BaCo4Sn6 (#121) by DFT (r2SCAN) -> spin-wave stiffness coefficient 785 meV Å², exchange stiffness constant 2.9 pJ/m
UOS (uranium(IV) oxysulfide) (#129) by DFT (r2SCAN) -> net magnetic moment μ 0.67 μB per atom
PrNiZn (#189), neutral Zn monovacancy, Zn-rich by DFT (r2SCAN) (remark: ends as Ni on Zn's site, 2.9 Å from a vacancy of Ni) -> energy of formation 0.86 eV
rutile tin(IV) oxide, Sn-site Nb by r²SCAN with HSE06 band edges (remark: further charges may be stable) -> trap depth Ec − Et (+/0) 0.09 eV
olivine-type dicalcium germanate, native Ca interstitial, in the growth that favours it most by r²SCAN with HSE06 band edges (remark: further charges may be stable) -> formation energy E_f of the defect with charge +1 for a Fermi level at the top of the valence band 0.05 eV
VPt4Zn3 (P4/mmm) by DFT (r2SCAN) -> EFG asymmetry parameter η at the V site 0.08
LaY2Sb (#63) by r²SCAN+rVV10 -> mean Bader basin volume V_Bader of La 31.8 Å^3, mean Bader basin volume V_Bader of Y 26.3 Å^3, mean Bader basin volume V_Bader of Sb 42.0 Å^3
filled skutterudite CeFe4P12 (#204), at 600 K by DFT (r2SCAN) -> 4ph percentage of the scattering rate of heat-carrying modes 8
BaIn2O4 (#11), In-site Ni, site 2e at 0.84 0.25 0.89 by r²SCAN with HSE06 band edges -> photoluminescence linewidth at 300 K for recombination of a conduction-band electron with the defect in charge state +1 0.66 eV
SrB5O7F3 (#36), at 600 K by DFT (r2SCAN) -> phonon thermal conductivity (κph) 1.7 W m-1 K-1, phonon thermal conductivity of the isotopically pure crystal 1.8 W m-1 K-1, lattice thermal conductivity at a crystallite size of 100 nm 1.6 W m-1 K-1, lattice component of thermal diffusivity 0.56 mm²/s, heat-capacity-weighted anharmonic linewidth-to-frequency ratio in percent 3.4
ZrPdGa2 (#63) by DFT (r2SCAN) -> energy above hull (E_hull) 11 meV atom⁻¹
Ba2S (#129) by r²SCAN+rVV10 -> Ba 5d contribution to N(EF) in states per eV per Ba atom 0.69, S 3p contribution to N(EF) in states per eV per S atom 0.024
AuSnSe2 (R-3m), 197Au Mössbauer spectrum by r²SCAN+rVV10 -> Au Mössbauer ΔEQ -4.22 mm/s, Vzz(Au) -39.8 ×10²¹ V/m², EFG asymmetry parameter η at the Au site 0.00
CrNi5Pd2 (I4/mmm) by r²SCAN + spin-orbit coupling -> Cr orbital moment for magnetization along the c axis 0.011 Bohr magnetons, Pd orbital moment for magnetization along the c axis 0.017 Bohr magnetons, orbital moment μL of Cr for spins parallel to the a axis 0.013 Bohr magnetons, orbital moment μL of Pd for spins parallel to the a axis 0.016 Bohr magnetons
SiBLaOxNy glass (Si:B:La = 62:31:7, O:N = 62:38) by r²SCAN+U with HSE06's shift (remark: a learned potential made the glass) -> calculated optical gap E_opt from Tauc extrapolation 4.879 eV, n (λ = 633 nm) 1.731
BaB2Se4 (#66), native B interstitial, in the growth that favours it most by r²SCAN+rVV10 with HSE06 band edges (remark: further charges may be stable) -> formation energy (EF = Eg/2) 2.29 eV
Na4PtO4 (#12) by DFT (r2SCAN) -> net magnetic moment μ 0.00 μB per atom
WMo2S6 (P3m1) by HSE06 + spin-orbit coupling -> undoped thermopower at 900 K with ∇T along c 328 μV K⁻¹
La5Ru2Ir (#140) by DFT (r2SCAN) -> Vzz(Ir) -11.4 ×10²¹ V/m², EFG asymmetry parameter η at the Ir site 0.00
CaLaFeO4 (#20) by r²SCAN + spin-orbit coupling -> magnetocrystalline anisotropy K 0.10 MJ/m³, magnetocrystalline anisotropy energy 0.059 meV per magnetic atom
tetragonal Bi2O2Se(112) with an olivine-type Ca2GeO4(100) overlayer by r²SCAN+rVV10 with HSE06 band edges -> conduction band discontinuity ΔEc (positive if higher in the film) 2.57 eV
ε-iron(III) oxyhydroxide by r²SCAN + spin-orbit coupling -> orbital moment μL of Fe for spins parallel to the a axis 0.016 Bohr magnetons, Fe orbital moment for magnetization along the b axis 0.017 Bohr magnetons
anatase titanium(IV) oxide (#141), F at an interstitial site by r²SCAN with HSE06 band edges -> trap level Et − Ev (3+/2+) 0.33 eV
β-K2Te2 (P63/mmc), electrons by r²SCAN + spin-orbit coupling (remark: The undoped crystal's own electrons and holes change the coefficient by 10 μV/K or more up to 10¹⁸ per cm³ at 900 K, and the second set's often at heavier doping and lower temperature too. Those values hang on the gap, and on giving electrons and holes the same relaxation time. r2SCAN usually makes a gap too narrow. HSE06 gives these bands a gap of 1.19 eV) -> S (900 K, doping 1e+21 cm⁻³) -95 μV K⁻¹